| compound | space group | theory | result |
|---|---|---|---|
| ZrSHBr | Cm | HSE06+D3 | length of lattice vector a 3.531 Å; c-axis length 20.06 Å; density 4.695 g/cm^3; mean nearest-neighbor separation 2.343 Å; average bond length from Zr to its 3 closest atoms 2.043 Å |
| NbAu3 | P4/mmm | r2SCAN meta-GGA | volume 17.5 Å³ per atom |
| PdV2O6 | C2/m | GGA-PBEsol | calculated direct band gap 1.444 eV |
| tungsten trisulfide | P2_1/c | HSE06 hybrid DFT | calculated direct band gap 1.457 eV |